| Formula | Space group | System | Functional | Remark | Formation energy [eV/atom] |
|---|---|---|---|---|---|
| Al4Ni | I4/mmm | - | hybrid DFT (HSE06) | doubtful: it includes the strain energy of another functional's geometry | -0.28 |
| CoNiCu2 | P3m1 | - | optB86b-vdW | doubtful: it includes the strain energy of another functional's geometry | 0.03 |
| ZrSn2PtSe8 | C2 | sheet, 1 layer | BEEF-vdW | doubtful: it includes the strain energy of another functional's geometry | -0.49 |
| Cu4Mg2SiGeS6Se2 | Cm | - | DFT (PBEsol) | - | -0.64 |
| Y2LaMg2 | Cmcm | - | DFT (PBEsol) | - | -0.07 |
| LiMg2InSe4 | Ama2 | - | mBEEF | - | -1.19 |
| MoW2S4Te2 | Cm | - | DFT-LDA | doubtful: it includes the strain energy of another functional's geometry | -0.73 |
| Zn8Pt2Mn | Immm | - | DFT (PBEsol) | not the ground state | -0.24 |
| Pt3MgO8 | R-3m | - | DFT-LDA | - | -1.04 |
| YCrO3 | Pnma | - | DFT (r2SCAN) | not the ground state | -3.24 |
| Ni5FeB4 | C2/m | - | MACE-MPA-0 (machine-learned potential) | - | -0.18 |
| InTi3N | C2/m | - | r²SCAN-L | doubtful: it includes the strain energy of another functional's geometry | -0.88 |
| TiHf2Se2Te4 | C2/m | - | vdW-DF3-opt2 | - | -0.94 |
| Sn4Ir | P4/nbm | - | PET-MAD-S 1.6 (machine-learned potential) | - | -0.13 |
| Pt4Zn3Au | Fmm2 | - | DFT (r2SCAN) | - | -0.35 |
| TaVCrC2 | R3m | - | WC | doubtful: it includes the strain energy of another functional's geometry | -0.43 |
| InCe2Ge2 | P4/mbm | - | DFT (PBEsol) | - | -0.64 |
| NiCo2Te6 | P-31m | nanosheet, 1 ML | vdW-DF | doubtful: it includes the strain energy of another functional's geometry | 0.15 |
| GaZn2Cu8Ge | P-1 | - | optPBE-vdW | doubtful: it includes the strain energy of another functional's geometry | 0.01 |
| VBa2N3 | Cmce | - | DFT-LDA | doubtful: it includes the strain energy of another functional's geometry | -1.33 |
| GaBiO3 | Pnma | - | PBEsol+D3(BJ) | doubtful: it includes the strain energy of another functional's geometry | -1.69 |
| Cd2Sn2PSb3 | C2 | - | rev-vdW-DF2 | doubtful: it includes the strain energy of another functional's geometry | 0.00 |
| Ni3PtCo3 | P6_3/m | - | DFT (PBEsol) | - | -0.02 |
| Sc2BaS3 | P-3m1 | - | hybrid DFT (HSE06) | doubtful: it includes the strain energy of another functional's geometry | -2.05 |
| Hf6CN | P-31c | - | hybrid DFT (HSE06) | - | -0.74 |
| Pt3Ta5 | Cmmm | - | LAK | doubtful: it includes the strain energy of another functional's geometry | -0.47 |
| RhSrO4 | C2/c | - | DFT-LDA | doubtful: it includes the strain energy of another functional's geometry | -1.68 |
| Ga2S2Te | R-3m | - | r²SCAN-L | doubtful: it includes the strain energy of another functional's geometry | -0.44 |
| In3Ti4Hf2 | C2/m | - | hybrid DFT (HSE06) | doubtful: it includes the strain energy of another functional's geometry | -0.16 |
| Ti2HfTe3 | P-62c | - | PET-OMat-S (machine-learned potential) | - | -0.63 |
| Y4Ni8AlGaGe6 | I-42m | - | hybrid DFT (HSE06) | - | -0.76 |
| V5Ru | Cmmm | - | DFT (r2SCAN) | - | -0.25 |